{"formula": "wurtzite Al0.67Sc0.33N(0001) capacitor with short-circuited Pt(111) electrodes", "case": "8 cation planes thick, ordered alloy with zigzag chains of the rarer cation, fcc Pt strained to fit the film, abrupt single-domain model, with W in place of the metal of the electrode's first plane at its top interface", "xc": "RPBE on r2SCAN+rVV10 geometries", "remark": "not checked against measurements; an electrode reconstructed", "average electron barrier of the two contacts, poled up minus poled down [eV]": 0.17, "areal energy difference ΔE/A (polarised up minus polarised down) [J m-2]": 2.08}
{"formula": "MFM capacitor at V = 0 (film: Pca21 Hf0.5Zr0.5O2 (001), both electrodes: RuO2 (100) with O termination)", "case": "8 cation planes thick, ordered alloy, rutile RuO2 strained to fit the film, abrupt single-domain model, polarization counted from cubic fluorite, with 1/2 O removed and 1/2 F added for each outermost cation at its top interface", "xc": "r2SCAN+rVV10", "remark": "not checked against measurements; an electrode reconstructed; sensitive to spin", "average electron barrier of the two contacts, poled up minus poled down [eV]": 0.32}
{"formula": "MFM capacitor at V = 0 (film: Pca21 Hf0.5Zr0.5O2 (001), both electrodes: TiN (111) with Ti termination)", "case": "8 cation planes thick, ordered alloy, rock-salt TiN strained to fit the film, single domain, polarization counted from cubic fluorite, with Si in place of all the outermost cations at its top interface", "xc": "TASK on r2SCAN+rVV10 geometries", "remark": "not checked against measurements; an interface reacted", "average electron barrier of the two contacts, poled up minus poled down [eV]": -0.32}
{"formula": "(001)-oriented polar orthorhombic Hf0.5Zr0.5O2 (space group Pca2_1) between short-circuited (110)-oriented molybdenum electrodes", "case": "8 cation planes thick, ordered alloy, bcc Mo strained to fit the film, abrupt single-domain model, polarization counted from cubic fluorite, with Zn in place of all the outermost cations and 1 O removed for each outermost cation at its top interface", "xc": "PBEsol on r2SCAN+rVV10 geometries", "remark": "not checked against measurements", "average electron barrier of the two contacts, poled up minus poled down [eV]": -0.20, "areal energy difference ΔE/A (polarised up minus polarised down) [J m-2]": -0.70}